DFT results

## RuNiCu₃Al₅ in #99
MACE-MPA-0 (machine-learned potential) results
lowest optical phonon at the zone centre (negative if imaginary): 73.78 cm⁻¹

## Ag₃SO₃F₃ in #146
PBEsol results
remark: doubtful: it relaxed to a cell whose proportions differ from the given one's by over 8%
lowest optical phonon at the zone centre (negative if imaginary): 26.62 cm⁻¹

## SrPbSSe in #160
LDA results
lowest optical phonon at the zone centre (negative if imaginary): 68.05 cm⁻¹

## LaSc₆InN₈ in #12
PET-OMat-S+D3(BJ) (machine-learned potential) results
lowest optical phonon at the zone centre (negative if imaginary): -195.7 cm⁻¹

## C3H5AuClN in P21/m
r2SCAN+D3(BJ) results
lowest optical phonon at the zone centre (negative if imaginary): 30.79 cm⁻¹

## MgZn₅Se₆ in #146
MACE-MPA-0 (machine-learned potential) results
lowest optical phonon at the zone centre (negative if imaginary): 52.06 cm⁻¹

## Fe₂PtAlC in #123
r2SCAN results
remark: doubtful
lowest optical phonon at the zone centre (negative if imaginary): -68.18 cm⁻¹

## FeCo₂InN in #123
PET-OMat-S (machine-learned potential) results
lowest optical phonon at the zone centre (negative if imaginary): 150.7 cm⁻¹

## FeSn2 in Fddd
PBEsol results
lowest optical phonon at the zone centre (negative if imaginary): 58.75 cm⁻¹

## Nb₃WTi₂C₆ in #164
PET-OMAD-S (machine-learned potential) results
lowest optical phonon at the zone centre (negative if imaginary): 64.27 cm⁻¹

## CaIr₂Sn₇ in #139
PBEsol results
lowest optical phonon at the zone centre (negative if imaginary): 44.70 cm⁻¹

## Ni₂Pd in #10
EAM (force field) results
lowest optical phonon at the zone centre (negative if imaginary): 56.97 cm⁻¹

## CBrN in I4mm, at 4 GPa
optB88-vdW results
lowest optical phonon at the zone centre (negative if imaginary): 186.4 cm⁻¹

## SbGaS₃ in #160
PET-OMAD-S+D3(BJ) (machine-learned potential) results
lowest optical phonon at the zone centre (negative if imaginary): 58.93 cm⁻¹

## LaCuPO in R-3m
MACE-MPA-0 (machine-learned potential) results
lowest optical phonon at the zone centre (negative if imaginary): 75.05 cm⁻¹

## ordered Hg₀.₇₅Zn₀.₂₅Te in #38
Stillinger-Weber (force field) results
lowest optical phonon at the zone centre (negative if imaginary): 39.60 cm⁻¹

## MgInFeCl₆ in #149
MACE-MPA-0 (machine-learned potential) results
lowest optical phonon at the zone centre (negative if imaginary): 47.13 cm⁻¹

## SrCuF₄ in #88
SevenNet-l3i5 (machine-learned potential) results
lowest optical phonon at the zone centre (negative if imaginary): 62.26 cm⁻¹

## GeC in #156, at 20 GPa
r2SCAN results
lowest optical phonon at the zone centre (negative if imaginary): 103.5 cm⁻¹

## Fe3MnNi12 in P4/mmm
PET-OMat-S (machine-learned potential) results
lowest optical phonon at the zone centre (negative if imaginary): 87.74 cm⁻¹

## Mg₂LaBiO₆ in #146
PBEsol results
lowest optical phonon at the zone centre (negative if imaginary): 117.8 cm⁻¹
mean electronic relative permittivity: 5.064
long-wavelength refractive index (mean over directions): 2.250

## Fe3PtSi4 in R3
PET-OMat-S (machine-learned potential) results
lowest optical phonon at the zone centre (negative if imaginary): 126.8 cm⁻¹

## Li₂MgI₄ in #65
PET-OMat-S (machine-learned potential) results
lowest optical phonon at the zone centre (negative if imaginary): 43.41 cm⁻¹

## LaOs₂Zn₂C in #123
PET-OMat-S (machine-learned potential) results
lowest optical phonon at the zone centre (negative if imaginary): 83.65 cm⁻¹

## Ru₃Rh₃Al₂ in #47
MACE-MPA-0 (machine-learned potential) results
lowest optical phonon at the zone centre (negative if imaginary): -59.31 cm⁻¹

## Cu₂MnCl₄ in #82
PBEsol results
lowest optical phonon at the zone centre (negative if imaginary): 28.80 cm⁻¹

## ordered In₀.₅Al₀.₅P₀.₅As₀.₅ in #25, -1.5% uniaxial strain along [001]
PBEsol results
lowest optical phonon at the zone centre (negative if imaginary): 75.92 cm⁻¹

## InAl₂N₂Sb in #8
PBEsol results
lowest optical phonon at the zone centre (negative if imaginary): 64.88 cm⁻¹

## ordered Mg₀.₅Hg₀.₂₅Zn₀.₂₅Se in #160
PET-OMat-S (machine-learned potential) results
lowest optical phonon at the zone centre (negative if imaginary): 25.38 cm⁻¹

## C₃₀H₃₂N₂O₂ in #2
rVV10 results
lowest optical phonon at the zone centre (negative if imaginary): 48.49 cm⁻¹

## Zr₄Cu₃Ni₅Sn₄ in #215
PET-OMat-S (machine-learned potential) results
lowest optical phonon at the zone centre (negative if imaginary): 43.53 cm⁻¹

## CoPdNi4 in C2/m
EAM (force field) results
lowest optical phonon at the zone centre (negative if imaginary): 101.6 cm⁻¹